With DFT (r2SCAN), we obtain for an O atom (bonded to 2 In and 2 Zn; 3.33 Å from the defect) at an O vacancy (charge +2; the missing O was bonded to 1 In, 1 Ga and 1 Zn; nearest metals Zn at 2.0 Å, Ga at 2.3 Å, In at 2.5 Å, Ga at 3.1 Å and Ga at 3.3 Å) in amorphous-phase InGaZnO4 (remark: not checked against measurements; a learned potential made the glass; without the cell's charged background, about 0.2 eV higher per unit of positive charge; with the core hole its sign may differ) an O 1s binding energy shift in the initial-state approximation, relative to the O mean in the pristine film of 0.19 eV and an O 1s binding energy shift without final-state effects, relative to the same atom in the absence of the defect of 0.48 eV. With DFT (r2SCAN), we obtain for an O atom (bonded to 1 In and 2 Ga; 3.73 Å from the defect) at interstitial H (charge -1; as a hydroxyl; nearest metals Ga at 2.3 Å, In at 2.5 Å, In at 2.8 Å, In at 3.1 Å and In at 3.4 Å) in amorphous indium-gallium oxide (1:1 In:Ga) (remark: not checked against measurements; a learned potential made the glass; metals trap two of the electrons, and in HSE06 such forms are almost never as stable as charge +1; includes a lasting rearrangement of the glass; without the cell's charged background, about 0.2 eV higher per unit of positive charge; with the core hole its sign may differ) an O 1s binding energy shift in the initial-state approximation, relative to the O mean in the pristine film of 0.58 eV and an O 1s binding energy shift without final-state effects, relative to the same atom in the absence of the defect of 0.04 eV. Calculations on an O atom (bonded to 2 In, 1 Ga and 1 Zn; 3.87 Å from the defect) at interstitial H (charge -1; as a hydroxyl; nearest metals Zn at 2.3 Å, Zn at 2.4 Å, Ga at 2.5 Å, Ga at 2.6 Å and In at 2.6 Å) in amorphous InGaZnO_x (In/Ga/Zn molar ratio 3/1/1) with DFT (r2SCAN) (remark: not checked against measurements; a learned potential made the glass; it may ionize in a larger cell; metals trap two of the electrons, and in HSE06 such forms are almost never as stable as charge +1; without the cell's charged background, about 0.2 eV higher per unit of positive charge; with the core hole its sign may differ) yield an O 1s binding energy shift in the initial-state approximation, relative to the O mean in the pristine film of 0.81 eV and an O 1s binding energy shift without final-state effects, relative to the same atom in the absence of the defect of -0.10 eV.